Relaxed structures from a DFT study of interstitial N in GaAs (F-43m)

They can include metastable forms and reference structures, such as a clean host or a free molecule. Learned potentials proposed many of the starting structures, and made any amorphous part.

A periodic cell (As108Ga108N, charge +1), relaxed in HSE06:
217
Lattice="0 0 -17.0037 17.0042 0 0 0 -17.0043 0" pbc="T T T"
Ga 14.129 -14.141 -16.998
Ga 11.335 -11.328 -17
Ga 2.835 -8.507 -16.999
Ga 8.505 -8.528 -16.993
Ga 14.172 -8.507 -17.001
Ga 5.73 -5.723 -16.974
Ga 11.316 -5.692 -16.995
Ga 14.1 -2.867 -16.971
Ga 8.523 -2.847 -16.992
Ga 3.064 -3.011 -16.825
As 1.377 -15.736 -15.736
As 7.108 -15.576 -15.574
As 12.741 -15.584 -15.582
As 4.233 -12.777 -15.598
As 15.59 -12.765 -15.595
As 9.923 -12.746 -15.581
As 1.416 -9.924 -15.587
As 7.072 -9.933 -15.583
As 12.763 -9.926 -15.582
As 4.254 -7.095 -15.58
As 9.913 -7.109 -15.575
As 15.587 -7.087 -15.58
As 1.407 -4.265 -15.572
As 7.113 -4.267 -15.571
As 12.707 -4.279 -15.559
As 9.923 -1.418 -15.579
As 15.502 -1.463 -15.535
As 4.354 -1.404 -15.524
Ga 0.007 -14.248 -14.248
Ga 5.66 -14.173 -14.172
Ga 11.333 -14.166 -14.163
Ga 2.827 -11.352 -14.175
Ga 8.498 -11.34 -14.166
Ga 14.18 -11.345 -14.166
Ga 0.001 -8.508 -14.167
Ga 5.664 -8.516 -14.159
Ga 11.343 -8.515 -14.162
Ga 2.84 -5.684 -14.154
Ga 14.164 -5.676 -14.163
Ga 17 -2.83 -14.155
Ga 2.812 -0.015 -14.197
Ga 8.516 -0.001 -14.159
Ga 14.131 -17.002 -14.141
Ga 8.514 -5.69 -14.148
Ga 5.73 -2.864 -14.115
Ga 11.316 -2.843 -14.146
As 4.233 -15.598 -12.776
As 15.591 -15.597 -12.766
As 1.404 -12.799 -12.798
As 7.077 -12.756 -12.755
As 12.756 -12.753 -12.752
As 4.24 -9.931 -12.752
As 9.917 -9.924 -12.751
As 15.591 -9.924 -12.752
As 15.587 -4.259 -12.751
As 1.42 -1.421 -12.753
As 9.923 -15.583 -12.744
As 1.416 -7.093 -12.746
As 7.078 -7.096 -12.743
As 12.756 -7.094 -12.744
As 4.254 -4.258 -12.744
As 9.913 -4.263 -12.729
As 7.111 -1.412 -12.726
As 12.735 -1.427 -12.735
Ga 2.827 -14.176 -11.35
Ga 0.004 -11.356 -11.355
Ga 8.497 -14.168 -11.337
Ga 14.181 -14.168 -11.345
Ga 5.664 -11.338 -11.336
Ga 11.337 -11.338 -11.336
Ga 2.832 -8.51 -11.329
Ga 8.503 -8.508 -11.331
Ga 14.175 -8.509 -11.33
Ga 0.001 -5.671 -11.331
Ga 5.664 -5.68 -11.323
Ga 11.343 -5.676 -11.324
Ga 2.835 -2.839 -11.331
Ga 8.505 -2.845 -11.31
Ga 14.172 -2.838 -11.331
Ga -0.001 -0.002 -11.338
Ga 5.655 -0.001 -11.344
Ga 11.335 0.002 -11.327
As 1.415 -15.588 -9.923
As 7.071 -15.584 -9.931
As 12.763 -15.583 -9.926
As 4.24 -12.753 -9.93
As 9.916 -12.751 -9.923
As 15.591 -12.753 -9.924
As 1.409 -9.92 -9.919
As 7.08 -9.92 -9.919
As 12.752 -9.919 -9.919
As 4.24 -7.086 -9.908
As 9.917 -7.088 -9.915
As 15.591 -7.086 -9.915
As 1.416 -4.252 -9.915
As 7.072 -4.256 -9.906
As 12.763 -4.256 -9.913
As 4.247 -1.418 -9.919
As 9.923 -1.417 -9.919
As 15.59 -1.417 -9.919
Ga 2.835 -17.001 -8.506
Ga 8.506 -16.996 -8.527
Ga 14.172 -17.002 -8.506
Ga 0.001 -14.168 -8.507
Ga 5.663 -14.161 -8.513
Ga 11.344 -14.163 -8.514
Ga 2.831 -11.331 -8.507
Ga 8.502 -11.333 -8.506
Ga 14.176 -11.331 -8.508
Ga 0.004 -8.484 -8.483
Ga 5.664 -8.502 -8.501
Ga 11.337 -8.502 -8.501
Ga 2.827 -5.664 -8.487
Ga 8.498 -5.672 -8.499
Ga 14.18 -5.673 -8.493
Ga -0.002 -2.834 -8.5
Ga 5.655 -2.834 -8.493
Ga 11.335 -2.839 -8.511
As 4.253 -15.582 -7.092
As 9.913 -15.576 -7.11
As 15.586 -15.58 -7.087
As 1.415 -12.748 -7.091
As 7.078 -12.744 -7.094
As 12.755 -12.744 -7.094
As 4.24 -9.908 -7.085
As 9.916 -9.915 -7.087
As 15.591 -9.915 -7.085
As 7.077 -7.083 -7.083
As 12.756 -7.086 -7.085
As 9.923 -4.257 -7.093
As 4.233 -4.24 -7.062
As 15.59 -4.243 -7.074
As 1.42 -1.414 -7.086
As 7.112 -1.423 -7.113
As 12.734 -1.407 -7.104
As 1.404 -7.04 -7.04
Ga 5.732 -16.977 -5.723
Ga 11.316 -16.997 -5.691
Ga 2.837 -14.159 -5.68
Ga 14.163 -14.163 -5.675
Ga 8.514 -14.15 -5.689
Ga 0.001 -11.332 -5.67
Ga 5.663 -11.326 -5.677
Ga 11.344 -11.324 -5.675
Ga 2.827 -8.488 -5.662
Ga 8.497 -8.501 -5.67
Ga 14.181 -8.493 -5.67
Ga 5.66 -5.666 -5.666
Ga 11.333 -5.675 -5.672
Ga 8.516 -2.836 -5.678
Ga 14.129 -2.84 -5.698
Ga 17.001 -0.005 -5.683
Ga 0.007 -5.59 -5.59
Ga 2.813 -2.819 -5.64
As 1.407 -15.579 -4.26
As 7.114 -15.572 -4.267
As 12.706 -15.559 -4.279
As 15.586 -12.752 -4.258
As 4.253 -12.746 -4.257
As 9.913 -12.729 -4.263
As 1.415 -9.916 -4.251
As 7.071 -9.907 -4.255
As 12.763 -9.912 -4.255
As 9.923 -7.094 -4.256
As 7.108 -4.265 -4.263
As 12.741 -4.256 -4.254
As 4.357 -1.432 -4.315
As 9.923 -1.417 -4.26
As 15.5 -1.372 -4.308
As 4.233 -7.062 -4.24
As 15.591 -7.072 -4.241
As 1.377 -4.101 -4.102
Ga 3.072 -16.833 -3.009
Ga 14.102 -16.972 -2.866
Ga 5.731 -14.117 -2.862
Ga 8.522 -16.993 -2.846
Ga 17.001 -14.156 -2.829
Ga 11.316 -14.147 -2.842
Ga 2.835 -11.332 -2.838
Ga 8.505 -11.312 -2.843
Ga 14.173 -11.332 -2.836
Ga -0.001 -8.501 -2.832
Ga 5.655 -8.494 -2.833
Ga 11.335 -8.512 -2.836
Ga 8.517 -5.68 -2.834
Ga 14.131 -5.697 -2.836
Ga 2.812 -5.64 -2.819
Ga 5.732 -2.836 -2.835
Ga 11.332 -2.836 -2.836
Ga 16.738 -2.711 -2.714
As 15.501 -15.532 -1.462
As 9.923 -15.579 -1.418
As 4.354 -15.526 -1.403
As 1.42 -12.753 -1.421
As 7.111 -12.727 -1.411
As 12.735 -12.734 -1.427
As 4.247 -9.919 -1.417
As 9.923 -9.92 -1.417
As 15.59 -9.919 -1.417
As 1.42 -7.086 -1.413
As 7.111 -7.113 -1.423
As 12.735 -7.104 -1.408
As 4.353 -4.313 -1.431
As 9.924 -4.26 -1.416
As 15.503 -4.302 -1.371
N 0.376 -1.401 -1.433
As 2.119 -1.421 -1.416
As 7.125 -1.418 -1.417
As 12.742 -1.417 -1.418
Ga 16.738 -0.121 -0.122
Ga 2.813 -14.2 -0.016
Ga 8.516 -14.16 0.001
Ga -0.002 -11.339 -0.001
Ga 5.655 -11.346 -0.001
Ga 17 -5.683 -0.004
Ga 5.732 0 0.002
Ga 11.332 0.001 0.002

A periodic cell (As108Ga108N, net moment 1 μB), relaxed in HSE06:
217
Lattice="0 0 -17.0037 17.0042 0 0 0 -17.0043 0" pbc="T T T"
Ga 8.513 -14.16 -16.999
Ga 14.128 -14.14 -17.001
Ga 11.336 -11.327 -16.999
Ga 2.832 -8.501 -17
Ga 8.508 -8.535 -16.994
Ga 14.174 -8.504 -17
Ga 5.74 -5.73 -16.985
Ga 11.312 -5.693 -16.995
Ga 14.098 -2.871 -16.966
Ga 8.515 -2.844 -16.993
Ga 5.712 0 -17.002
Ga 3.078 -2.986 -16.851
As 1.356 -15.748 -15.746
As 7.102 -15.578 -15.577
As 12.739 -15.582 -15.581
As 4.226 -12.783 -15.601
As 15.591 -12.767 -15.594
As 9.923 -12.744 -15.58
As 1.415 -9.923 -15.587
As 7.069 -9.933 -15.582
As 12.764 -9.925 -15.581
As 4.256 -7.091 -15.582
As 9.911 -7.112 -15.573
As 15.589 -7.082 -15.581
As 7.112 -4.268 -15.569
As 12.699 -4.282 -15.555
As 1.416 -4.247 -15.589
As 9.92 -1.417 -15.578
As 15.488 -1.456 -15.535
As 4.363 -1.422 -15.512
Ga 0.019 -14.258 -14.257
Ga 8.513 -17.001 -14.159
Ga 5.658 -14.174 -14.173
Ga 11.334 -14.164 -14.163
Ga 2.827 -11.355 -14.176
Ga 8.495 -11.339 -14.166
Ga 14.184 -11.346 -14.167
Ga 0.002 -8.504 -14.169
Ga 5.66 -8.513 -14.16
Ga 11.345 -8.514 -14.161
Ga 2.835 -5.669 -14.167
Ga 14.164 -5.674 -14.163
Ga 16.997 -2.825 -14.17
Ga 2.812 -0.02 -14.217
Ga 8.512 -5.688 -14.149
Ga 5.74 -2.852 -14.107
Ga 11.312 -2.842 -14.144
Ga 14.128 0.001 -14.138
As 4.227 -15.601 -12.782
As 15.591 -15.595 -12.767
As 1.401 -12.799 -12.798
As 7.075 -12.756 -12.755
As 12.758 -12.752 -12.751
As 4.238 -9.931 -12.752
As 15.593 -9.922 -12.752
As 1.42 -7.086 -12.751
As 15.589 -4.255 -12.755
As 1.418 -1.42 -12.759
As 9.923 -15.581 -12.744
As 9.916 -9.923 -12.75
As 7.077 -7.094 -12.743
As 12.756 -7.094 -12.743
As 4.256 -4.255 -12.746
As 9.911 -4.263 -12.725
As 7.122 -1.411 -12.714
As 12.732 -1.426 -12.731
Ga 2.828 -14.177 -11.353
Ga 0.008 -11.356 -11.355
Ga 11.336 -17.001 -11.326
Ga 8.495 -14.167 -11.338
Ga 14.184 -14.168 -11.345
Ga 5.663 -11.337 -11.336
Ga 11.338 -11.337 -11.336
Ga 2.831 -8.506 -11.331
Ga 8.502 -8.506 -11.331
Ga 14.178 -8.508 -11.329
Ga 0.002 -5.668 -11.333
Ga 5.66 -5.677 -11.324
Ga 11.345 -5.675 -11.323
Ga 2.832 -2.837 -11.336
Ga 8.508 -2.843 -11.302
Ga 14.174 -2.837 -11.333
Ga 0 -0.003 -11.341
Ga 5.652 0 -11.347
As 1.415 -15.588 -9.923
As 7.069 -15.583 -9.932
As 12.764 -15.582 -9.925
As 4.239 -12.753 -9.93
As 9.916 -12.75 -9.923
As 15.593 -12.752 -9.922
As 1.409 -9.918 -9.919
As 7.079 -9.919 -9.918
As 12.753 -9.919 -9.918
As 4.238 -7.084 -9.906
As 9.916 -7.087 -9.914
As 15.593 -7.085 -9.915
As 7.069 -4.255 -9.904
As 12.764 -4.256 -9.912
As 1.415 -4.249 -9.914
As 4.245 -1.417 -9.919
As 9.929 -1.417 -9.918
As 15.591 -1.417 -9.918
Ga 2.833 -17.001 -8.501
Ga 8.509 -16.996 -8.533
Ga 14.174 -17.001 -8.504
Ga 0.002 -14.169 -8.504
Ga 5.66 -14.161 -8.511
Ga 11.345 -14.163 -8.514
Ga 2.831 -11.331 -8.506
Ga 8.501 -11.332 -8.505
Ga 14.178 -11.33 -8.507
Ga 0.008 -8.482 -8.481
Ga 5.663 -8.501 -8.5
Ga 11.338 -8.501 -8.5
Ga 2.827 -5.661 -8.482
Ga 8.495 -5.671 -8.498
Ga 14.184 -5.67 -8.491
Ga 0 -2.831 -8.494
Ga 5.651 -2.834 -8.489
Ga 11.336 -2.838 -8.51
As 4.256 -15.583 -7.09
As 9.912 -15.574 -7.111
As 15.588 -15.581 -7.083
As 1.419 -12.75 -7.087
As 7.077 -12.744 -7.094
As 12.756 -12.743 -7.094
As 4.239 -9.907 -7.084
As 9.916 -9.914 -7.087
As 15.593 -9.914 -7.085
As 7.075 -7.082 -7.081
As 12.758 -7.085 -7.085
As 9.923 -4.257 -7.093
As 4.226 -4.236 -7.054
As 15.591 -4.243 -7.07
As 1.419 -1.413 -7.078
As 7.121 -1.422 -7.122
As 12.732 -1.408 -7.105
As 1.401 -7.039 -7.038
Ga 5.74 -16.987 -5.727
Ga 11.313 -16.997 -5.691
Ga 2.835 -14.167 -5.67
Ga 8.513 -14.151 -5.686
Ga 14.164 -14.164 -5.674
Ga 0.002 -11.333 -5.668
Ga 5.66 -11.326 -5.676
Ga 11.345 -11.323 -5.674
Ga 2.828 -8.484 -5.66
Ga 8.495 -8.499 -5.67
Ga 14.184 -8.492 -5.669
Ga 5.658 -5.663 -5.663
Ga 11.334 -5.674 -5.673
Ga 8.513 -2.837 -5.677
Ga 14.128 -2.835 -5.698
Ga 16.997 -0.007 -5.668
Ga 0.019 -5.58 -5.579
Ga 2.811 -2.814 -5.617
As 7.112 -15.569 -4.268
As 12.701 -15.557 -4.28
As 15.588 -12.754 -4.256
As 4.256 -12.747 -4.254
As 9.912 -12.726 -4.263
As 7.07 -9.905 -4.255
As 12.764 -9.912 -4.256
As 9.923 -7.093 -4.256
As 7.102 -4.26 -4.259
As 12.739 -4.256 -4.255
As 4.362 -1.412 -4.323
As 9.92 -1.416 -4.259
As 15.491 -1.378 -4.304
As 1.414 -15.588 -4.249
As 1.415 -9.914 -4.249
As 4.227 -7.055 -4.236
As 15.591 -7.07 -4.242
As 1.356 -4.09 -4.089
Ga 3.077 -16.85 -2.987
Ga 14.102 -16.968 -2.87
Ga 5.74 -14.11 -2.85
Ga 8.515 -16.994 -2.843
Ga 16.997 -14.169 -2.825
Ga 11.313 -14.146 -2.84
Ga 2.833 -11.336 -2.836
Ga 8.509 -11.304 -2.842
Ga 14.174 -11.333 -2.836
Ga 0 -8.496 -2.83
Ga 5.652 -8.49 -2.833
Ga 11.336 -8.511 -2.836
Ga 8.513 -5.678 -2.836
Ga 14.128 -5.699 -2.834
Ga 2.812 -5.619 -2.813
Ga 5.712 -2.835 -2.832
Ga 11.331 -2.835 -2.834
Ga 16.738 -2.684 -2.683
As 15.491 -15.533 -1.455
As 9.92 -15.578 -1.417
As 4.362 -15.515 -1.421
As 1.419 -12.759 -1.419
As 7.121 -12.715 -1.411
As 12.732 -12.732 -1.425
As 4.245 -9.918 -1.416
As 9.929 -9.919 -1.416
As 15.59 -9.919 -1.416
As 1.418 -7.078 -1.413
As 7.122 -7.123 -1.422
As 12.732 -7.105 -1.407
As 4.363 -4.325 -1.411
As 9.92 -4.259 -1.416
As 15.488 -4.302 -1.377
N 0.358 -1.42 -1.413
As 2.141 -1.416 -1.417
As 7.116 -1.417 -1.416
As 12.742 -1.416 -1.417
Ga 16.738 -0.149 -0.148
Ga 2.812 -14.22 -0.019
Ga 0 -11.342 -0.002
Ga 5.651 -11.348 0.001
Ga 16.997 -5.667 -0.008
Ga 11.331 0.001 0.002
